## stannite-type Cu2HgGeTe4
r2SCAN0 results
computed smallest direct gap: 1.087 eV

## ordered Mg0.5Zn0.5BeSe2 (I-4, No. 82)
r2SCAN+D3(BJ)-ATM results
energy of formation: -1.0 eV/atom

## Fe-Pd-Cu-Pt compound Fe2Pd4CuPt (Cmmm, No. 65)
HSE results
net moment: 1.0 μB/atom

## rutile NbO2 (P42/mnm)
r²SCAN results
density: 5.874 g/cm³
mean distance to the nearest neighbour: 2.005 Å
lattice constant a: 4.944 Å
lattice constant c: 2.890 Å
mean distance from the Nb site to its 6 nearest neighbours: 2.052 Å
measured: density 5.9 g/cm³ (rutile type), a = 4.84, c = 2.99 Å (rutile type, powder)

## AlB2-type calcium disilicide, 5 GPa
GGA-PBEsol results
lowest optical phonon at the zone centre (negative if imaginary): 71.28 cm⁻¹

## KSiO2H (Cmcm, No. 63)
B3PW91 results
computed band gap: 6.4 eV

## calcium copper silicide (Ca2CuSi) (Fm-3m, No. 225)
PET-OMAD-S (machine-learned potential) results
lowest optical phonon at the zone centre (negative if imaginary): 70.46 cm⁻¹

## CdAlSbSe (R3m), -3.6% biaxial strain in the (0001) plane, other dimensions held
HSE results
computed smallest direct gap: 1.274 eV

## cesium hexafluoroaurate(V) (CsAuF6) (R-3m, No. 166), +0.5% isotropic strain within the (0001) plane
PET-MAD-S 1.6 (machine-learned potential) results
volume: 19 Å³/atom

## TaSiCSn (R3m, No. 160)
HSE results
energy of formation: 0.7 eV/atom

## Ti-Ni-Ag compound Ti2NiAg (P4mm, No. 99)
PET-OMat-S (machine-learned potential) results
shear modulus (Hill average): 52.09 GPa
Young's modulus (Hill average): 136.6 GPa
elastic constant C11: 176.5 GPa
elastic constant C12: 96.57 GPa
elastic constant C13: 101.3 GPa
elastic constant C33: 140.1 GPa

## La2PdZnAs2O2 (P-4m2), +2.4% biaxial strain in the (110) plane
PBEsol+DMFT results
largest lasting moment of a d shell in the paramagnet: 0.059 μB
largest instantaneous moment of a d shell: 0.767 μB
mass enhancement of the quasiparticles: 1.025

## barium silver gold selenide (BaAgAuSe2) (Cmme, No. 67)
r²SCAN results
hole mass (harmonic mean over directions): 0.353 m_e

## Ta-Zn compound TaZn (P4/mmm, No. 123)
HSE results
volume: 16 Å³/atom

## Pt-Cu compound PtCu3 (I4/mmm, No. 139)
GGA-PBEsol results
density of states within about 0.2 eV of the Fermi level: 0.277 states/eV per atom
shear modulus (Hill average): 65.70 GPa
Young's modulus (Hill average): 177.4 GPa
energy relative to the Pm-3m structure: 3.14 meV/atom
Poisson's ratio (Hill average): 0.350
longitudinal speed of sound in a polycrystal: 4.687 km/s

## CaIn2SnO6 (R3), at 6 GPa
HSE results
lowest optical phonon at the zone centre (negative if imaginary): 140.9 cm⁻¹